Calculated properties

Compound  Symmetry  Case  Theory  Result  experimental value
monoclinic ordered Cd$_{0.5}$Zn$_{0.5}$Se$_{0.875}$Te$_{0.125}$  Pm  Au incorporated on the Zn sublattice (site 4 of 4), 1 in 8  HSE06  calculated widest gap near the Fermi level 1.177 eV; calculated gap between filled and empty levels 0.000 eV  -
Rh2O3(II)-type alumina  -  -  r²SCAN+D3(BJ)  calculated widest gap near the Fermi level 6.641 eV; calculated gap between filled and empty levels 6.641 eV  Al2O3 (phase not stated): band gap 8.7 eV
trigonal Mg$_2$SrH$_6$  P$\bar{3}$1m  Au incorporated on the Mg sublattice, 1 in 6  r2SCAN  calculated widest gap near the Fermi level 1.216 eV; calculated gap between filled and empty levels 0.373 eV  -
SiO2  P1  -  r²SCANh  calculated widest gap near the Fermi level 7.299 eV; calculated gap between filled and empty levels 7.299 eV  SiO2 (quartz, P3121): band gap 9.0 eV (approximate)
B6P2AsSb3  P3m1  neutral Sb vacancy (site 1 of 3), 48-atom cell  HISS  calculated widest gap near the Fermi level 0.594 eV; calculated gap between filled and empty levels 0.594 eV; net spin moment of the cell 1 μB; largest spin moment on one atom 0.398 μB  -
SnS2  R-3m  Ir substituting for Sn (site 1 of 2), 1 in 12  GAM  calculated widest gap near the Fermi level 1.194 eV; calculated gap between filled and empty levels 0.000 eV  SnS2 (P-3m1): band gap 2.1 eV (n-type)
zinc blende gallium nitride  -  Li incorporated on the Ga sublattice, 1 in 16  HSE06  calculated widest gap near the Fermi level 2.862 eV; calculated gap between filled and empty levels 0.000 eV  undoped GaN (zincblende, F-43m): band gap 3.23 eV (298 K)
monoclinic Bi$_2$SO$_6$  C2/c  H incorporated on the O sublattice (site 1 of 3), 4.17% H  r²SCAN+D4  calculated widest gap near the Fermi level 2.126 eV; calculated gap between filled and empty levels 1.025 eV  -
monoclinic ordered Ge$_{0.875}$Si$_{0.125}$  Pm  -  HSE06  calculated widest gap near the Fermi level 0.526 eV; calculated gap between filled and empty levels 0.526 eV  -
cubic perovskite strontium metasilicate  -  Gd incorporated on the Sr sublattice, 1 in 8  HSE06  calculated widest gap near the Fermi level 4.281 eV; calculated gap between filled and empty levels 0.000 eV  -
monoclinic rubidium copper trichloride  C2/c  neutral Cl-site vacancy (site 2 of 3), 40-atom cell  HSE06  calculated widest gap near the Fermi level 2.586 eV; calculated gap between filled and empty levels 0.089 eV; net spin moment of the cell 7 μB; largest spin moment on one atom 0.651 μB  -
CdHg3STe3  Amm2  -  HSE06  calculated widest gap near the Fermi level 0.233 eV; calculated gap between filled and empty levels 0.233 eV  -